Calculated properties

body-centered cubic vanadium, r²SCAN geometry / LAK + Boltzmann transport with a constant relaxation time (remark: the same calculation in r2SCAN missed its lab check on Hall coefficients for a constant mean free path) / low-field Hall coefficient R0 at T = 295 K 0.744 ×10⁻¹⁰ m³/C
aqueous Si(SiH3)3–Cl + F⁻ reaction (Si–Cl scission, cluster model of Si after halogen etching), 3 additional explicit H₂O, etchant at 1 mol L⁻¹, associative reaction path / ωB97M-V/SMD//B3LYP-D4 (remark: this method missed its lab check; the change with temperature is unreliable; rough, as its top isn't a saddle) / Gibbs energy of activation at 80 °C taken as the largest increase from the reactants or any preceding minimum 45.8 kJ mol⁻¹ / log10 k (Eyring, per bond, k in s⁻¹, 80 °C, 1 M etchant) 6.1
F_O in low-density a-InGaZnO4 (5.24 g/cm³), on O site, pre-defect bond distances to Zn/In/In = 2.00/2.04/2.05 Å / HSE06 (remark: a learned potential made the glass; not checked against measurements; one site in one model) / reaction energy Er for occupying the vacant O site from ½F2 (charge state going from 0 to +1, electron chemical potential at the CBM, negative if downhill) -3.78 eV / reaction energy Er for occupying the vacant O site from ½F2 (charge state going from +2 to +1, electron chemical potential at the CBM, negative if downhill) -4.04 eV
H interstitial in amorphous In-Ga-Zn-O (In:Ga:Zn = 4:1:1), N = 174 atoms, sample 7 / HSE06 + transition-state theory with r2SCAN prefactors (remark: a learned potential made the glass; the activation energy is too high, to judge by measurements; corrected for the glass's own relaxation) / log₁₀ Dq (cm² s⁻¹), q = +1, at 100 °C -15.5 / log₁₀ Dq (cm² s⁻¹), q = +1, at 200 °C -12.5 / log₁₀ Dq (cm² s⁻¹), q = +1, at 300 °C -10.5 / log₁₀ Dq (cm² s⁻¹), q = +1, at 400 °C -9.2
H2SO4-assisted hydrolysis of the Si–N bond in the silicon nitride cluster model Si(NHSiH3)2F-NHSiH3 in aqueous solution, 3 extra explicit H2O, [preassociated etchant] = 1 M, associative mechanism / ωB97M-V/SMD//B3LYP-D4 (remark: this method missed its lab check) / G_rel of the reactant complex (RC) at 25 °C, with the infinitely separated reactants set to zero 32.8 kJ mol⁻¹ / relative Gibbs energy of intermediate 1 (adduct, 25 °C, separated reactants = 0) 4.2 kJ mol⁻¹ / Gibbs energy ΔG of transition state 2 (transfer of hydrogen) relative to the infinitely separated reactants at 25 °C 19.3 kJ mol⁻¹ / Gibbs free energy change from the separated reactants to the second intermediate, an adduct, at 25 °C 9.4 kJ mol⁻¹ / TS3 free energy referenced to the free reactants (Si-O bond making, 25 °C) 29.3 kJ mol⁻¹ / Gibbs free energy of the third intermediate (adduct) relative to the separated reactants at 25 °C -7.0 kJ mol⁻¹
MoO2Cl2 adsorbed on amorphous HfO2 with 6.7 F per nm², coverage 0.84 per nm², intact / RPA+rSE@PBEsol//r2SCAN+rVV10 (remark: not checked against measurements; one small patch, and a learned potential made the glass; the surface is metastable, as it has a lower form; at best metastable, as a reacted form is lower in r2SCAN+rVV10) / ΔE_ads (negative means binding) -1.59 eV
sinoite (disilicon dinitride oxide), O_N, charge -2, spin 1/2, about C1 symmetry, nucleus: O with 3 Si at 1.75 to 1.88 Å, part of the defect, 1.78 Å from the atom with the most spin / DD-PBE0 on HSE06 geometries (remark: this charge is never the stable one) / isotropic ¹⁷O hyperfine constant A_iso -5.44 MHz / uniaxial hyperfine constant b of the oxygen-17 nucleus (A∥ = a + 2b) -9.74 MHz / ¹⁷O NQCC -2.17 MHz / local spin population from Voronoi analysis 0.059 electrons
elementary step BHN(CH3)2* + * → N(CH3)2* + BH* on W(110) / rev-vdW-DF2 (remark: this method missed its lab check) / activation energy from the adsorbed reactant 1.25 eV
amorphous In-Ga-Zn oxide (In:Ga:Zn = 1:2:1), O atom (bonded to 2 In, 1 Ga and 1 Zn at 1.86 to 2.26 Å), defect-free, quenched sample 1 / r2SCAN with semicore states (remark: such values missed their lab check; a learned potential made the glass) / oxygen-17 quadrupolar coupling C_Q -1.73 MHz
SiHCH3* → SiCH3* + H* on Co/Si-terminated CoSi(100) / optB88-vdW//rev-vdW-DF2 (remark: the same calculation in rev-vdW-DF2 missed its lab check; the top lies below the separated reactants or products) / activation energy from the adsorbed reactant 0.19 eV
oxygen vacancy in 2:1:1 amorphous In-Ga-Zn oxide (In:Ga:Zn cation ratio), averaged over 4 O sites, each coordinated by 1 In, 1 Ga and 1 Zn / HSE06 (remark: a learned potential made the glass; probably too shallow; leaves out levels buried in the valence band; some of its traps are shallow in r2SCAN, and may ionise in a larger cell) / occupied Kohn–Sham defect level relative to the CBM, q = 0 -1.49 eV
amorphous oxide of In and Zn in the atomic ratio 1:3, O atom (bonded to 2 In and 2 Zn; 3.01 Å from the defect) at an O vacancy holding two H (charge 0; as two H on metals; the missing O was bonded to 1 In and 3 Zn; nearest metals Zn at 2.1 Å, Zn at 2.1 Å, Zn at 2.3 Å, In at 2.3 Å and Zn at 3.2 Å) / HSE06 on r2SCAN geometries (remark: such values missed their lab check; a learned potential made the glass) / oxygen-17 quadrupolar coupling C_Q 3.85 MHz
amorphous oxide of In and Ga in the atomic ratio 3:1, In atom (bonded to 6 O; 3.62 Å from the defect) at an O vacancy (charge +2; the missing O was bonded to 2 In and 1 Ga; nearest metals In at 2.5 Å, In at 2.6 Å, Ga at 2.9 Å, Ga at 3.1 Å and In at 3.5 Å) / HSE06 on r2SCAN geometries (remark: such values missed their lab check, which had only other elements; a learned potential made the glass; the sign means little, as η is near 1) / ¹¹⁵In C_Q -247 MHz
Ge in place of one Ta atom 3.3 Å below the N-terminated ε-TaN(10-11) surface / BEEF-vdW on rescaled rev-vdW-DF2 geometries (remark: the same calculation in rev-vdW-DF2 missed its lab check on pure metals) / substitutional formation energy E_form (Ge supplied by solid germanium, Ta removed to solid tantalum) 3.93 eV
amorphous indium gallium zinc oxide with an atomic ratio of In:Ga:Zn = 1:3:6, O atom (bonded to 1 Ga and 3 Zn; 3.61 Å from the defect) at an O vacancy holding one H (charge -1; as H on metal; the missing O was bonded to 1 Ga and 2 Zn; nearest metals Ga at 1.5 Å, Zn at 1.7 Å, Zn at 1.8 Å, Zn at 2.7 Å and Ga at 3.3 Å) / r²SCAN (remark: such values missed their lab check; a learned potential made the glass; metals trap two of the electrons, and in HSE06 such forms are almost never as stable as charge +1; the sign means little, as η is near 1) / oxygen-17 quadrupolar coupling C_Q 1.30 MHz / asymmetry parameter of the nuclear quadrupole interaction 0.95
amorphous-phase Ga2O3, Ga atom (neighbours O at 1.85, 1.89, 1.91 and 2.28 Å; H at 1.59 Å; nearest metal Ga at 2.91 Å; 1.59 Å from the defect) at an O vacancy holding one H (charge +1; as H on metal; the missing O was bonded to 3 Ga; nearest metals Ga at 1.8 Å, Ga at 2.0 Å, Ga at 2.3 Å, Ga at 3.1 Å and Ga at 3.2 Å) / r2SCAN ΔSCF (remark: not checked against measurements; a learned potential made the glass; without the cell's charged background, about 0.2 eV higher per unit of positive charge) / core-electron binding energy shift ΔCEBE of Ga 2p from the Ga mean in the defect-free film -0.32 eV
a-SiO2 with a surface OH coverage of 4.1 per nm², reaction O-H* + SiH3Me → O-SiH2Me* + H2 (SiH3Me = methylsilane), lateral cell area 1.45 nm², under 10 Pa of gas / transition-state theory on optB88-vdW//r2SCAN+rVV10 (remark: not checked against measurements; one patch of a glass that a learned potential made; the slab has a lower form) / lg(k_des/s⁻¹) for gaseous product desorption, T = 250 °C 12.0
gaseous SiF2(OEt), name: ethoxodifluorosilicon / ωB97X-D3(BJ) / ZPVE 2.103 eV
surface-bound IrF2 on IrSi (011) in the b < a < c axis setting, Si-terminated / rev-vdW-DF2 (remark: this method missed its lab check; some starts fell apart, so it may be short-lived) / formation energy relative to Ir(s), HF(g) and H2(g) 1.06 eV
Si–N bond scission by aqueous HF/H3PO4 in the SiN_x model cluster SiF3-NHSiH3, associative alternative to the most favorable pathway found, 1 M etchant as a preformed complex, 3 added explicit waters / ωB97M-V/SMD//B3LYP-D4 (remark: this method missed its lab check; rough, as a constrained structure stands in for a saddle; the vibrations don't confirm a saddle; ωB97M-V's Si-N barriers are far below those from measured etch rates) / Gibbs energy of activation at 25 °C taken as the largest increase from the reactants or any preceding minimum 54.6 kJ mol⁻¹
the Au adatom on Al-terminated P21/m AuAl(001), ideal cut, lowest-energy termination, cell with β = 92° / PBEsol (remark: the same calculation in r2SCAN missed its lab check on pure metals' adatoms; its lowest form is Al vacancy plus Al adatom plus Au adatom; a lower path may exist; this ideal face wouldn't be stable in equilibrium) / activation energy for migration along [010] 0.52 eV / total activation energy of diffusion (E_form + E_mig) in the [010] direction, stoichiometric crystal at 300 °C 0.83 eV / ΔE_mig (∥ [010], relative to lowest metastable state on path) 0.42 eV / barrier height for migration crosswise to [010] 0.98 eV / total activation energy of diffusion (E_form + E_mig), direction perpendicular to [010], stoichiometric crystal at 300 °C 1.30 eV / transition-state energy above the lowest-lying metastable state on the migration path across [010] 0.89 eV
the aqueous equilibrium [SiO(C6H4O2)(OH)2]²⁻ + C6H6O2 ⇌ [Si(C6H4O2)2(OH)2]²⁻ + H2O, ligand, in any protonation state: catecholate / LC-ωPBE-D3(BJ)/SMD//B3LYP-D4 with no outer waters (remark: not checked against measurements, and ωB97M-V/SMD's mean absolute error on binding constants is 8.1 log units) / log K at 25 °C 11.6
bare wurtzite ZnO(10-10), etch step HF(g) → F (on 1 Zn) + H (on 1 O) (HF splitting its H-F bond, starting over Zn and O), 1.34 nm² cell / r2SCAN+rVV10 (remark: charges from the smooth valence density) / combined Bader charge of the atoms originally in the gas phase, with the products still adsorbed -0.06 e
β-Si3N4(0001) with 6.0 F and 6.0 NH per nm², after adsorbing 0.7 HF per nm², reaction HF(g) → HF(surface, split or whole), 1.50 nm² cell / (RPA+rSE)@PBEsol//r2SCAN+rVV10 (remark: not checked against measurements) / mean ΔE_rxn from zero up to this coverage -0.35 eV
the aqueous cleavage of the Ga-O bond of Ga(OH)2(H2O)-OGa(OH)2(H2O) (a cluster model of Ga2O3) by HBr, 3 further explicit waters, etchant at 1 mol/L, its parts already together, a path on which the metal first binds the new group / PBE0-D3(BJ)/SMD//B3LYP-D4 (remark: this method missed its lab check; the change with temperature is unreliable; the metal has fewer neighbors than in many solids, so may react far more easily than its film; the metal may hold too few waters; ωB97M-V's barriers on metals are below measured ones; forms with a further bridge, which can be much lower, were left out) / per-bond log10 TST rate (rate in s⁻¹) for 1 M preassociated etchant at T = 80 °C 7.0
clean Cu(111), C atom (bonded to H and 2 N) of intact adsorbed imidazole, coverage 1.14 × 10¹⁴ cm⁻² / r2SCAN ΔSCF on r2SCAN+rVV10 geometries (remark: not checked against measurements) / core-level C 1s binding-energy shift (relative to C bonded to H and 2 N in gaseous imidazole, after adding the adsorbate-free surface's work function) -0.59 eV / initial-state part of the C 1s shift (relative to C bonded to H and 2 N in gaseous imidazole, after adding the adsorbate-free surface's work function) 2.18 eV / final-state (screening) part of the C 1s shift (relative to C bonded to H and 2 N in gaseous imidazole, after adding the adsorbate-free surface's work function) -2.77 eV
the gas-phase ligand exchange MoBr4 + Si2H6 → MoHBr3 + SiH3SiH2Br / PBE0-D3(BJ)//ωB97X-D3(BJ) (remark: not checked against measurements) / ΔH_rxn at 298 K 35.1 kJ mol⁻¹
the gas-phase reaction SnCl3(StBu) → SnCl3(SH) + Me2C=CH2 / r2SCAN-D4//PBE0-D3(BJ) (remark: not checked against measurements) / Δ‡H at 298 K (one step) 152.9 kJ mol⁻¹
Si(100)-(2×1):H with one H on each dimer atom, etch step H2O2(g) → H2O (near the surface, with no covalent bond to it) + O (on its neighbour Si and a further Si), with the surface's Si-Si parted (the first reaction of H2O2 near the Si-Si back bond of (*Ge)(*Si)(*SiH)SiH; Ge in place of one of the site's Si neighbours), 1.18 nm² supercell / HSE06-D3(BJ)//r2SCAN+rVV10 (remark: r2SCAN+rVV10 missed its lab check on barriers; another bond may react more easily) / forward activation barrier starting from the adsorbed reactant 1.18 eV / transition-state energy vs. reactants at infinite separation 0.93 eV / reverse reaction barrier 5.71 eV / overall activation barrier (maximum energy increase from any state to a subsequent one) 1.18 eV
F at the Mo/TiN coincidence phase boundary, (110) plane of Mo against the N-terminated (111) plane of TiN, one solute atom per 0.98 nm², with TiN strained 0.2% and -2.7% to fit a 14:13 surface-cell match at 0.8° rotation / PBEsol (remark: not checked against measurements; an idealized interface, with no sites tried inside the TiN) / solute segregation energy to the lowest-energy site from a substitutional site in bulk Mo (negative if bound) -2.02 eV
Re on S's site in free-standing monolayer 2H-MoS2 / r2SCAN+rVV10 (remark: not checked against measurements) / formation energy when neutral (from hcp Re and α-S) 6.22 eV
dissociative electron capture by gaseous SiHClBrI to give SiHClI + Br⁻ / B2GP-PLYP-D3(BJ)//ωB97X-D3(BJ) (remark: not checked against measurements) / thermochemical reaction threshold ΔE(0 K) 0.57 eV